| compound | symmetry | functional | reflection dip wavelength λ$_{dip}$ [nm] | reflectivity at the dip wavelength [%] |
|---|---|---|---|---|
| monoclinic GaIrTi$_4$ | C2/m | r²SCAN | 410 | 49 |
| ErFe6Ge6 | P6/mmm, #191 | r²SCAN | 450 | 46 |
| cubic AgCu$_2$Hf | Fm$\bar{3}$m | r²SCAN | 490 | 28 |
| DyBi | Fm-3m | r2SCAN+rVV10 | 570 | 41 |
| hexagonal Ge$_2$In$_3$Mg$_3$Rh | P$\bar{6}$2m | r²SCAN | 540 | 57 |
| monoclinic Ag$_4$Au$_2$Sr$_3$ | C2/m | r²SCAN | 750 | 49 |
| tetragonal Ba$_2$IrN | I$\bar{4}$2d | r2SCAN+rVV10 | 550 | 35 |
| orthorhombic Al$_2$CuGaLa | Imm2 | r²SCAN | 470 | 53 |
| tetragonal AgCa$_5$Zn$_4$ | P4/mmm | r²SCAN | 600 | 47 |
| rhombohedral AuLa$_2$Rh | R$\bar{3}$m | r²SCAN | 430 | 44 |
| cubic RhRuSnY | F$\bar{4}$3m | r²SCAN | 570 | 41 |
| monoclinic As$_2$Sb | C2/m | r2SCAN+rVV10 | 570 | 37 |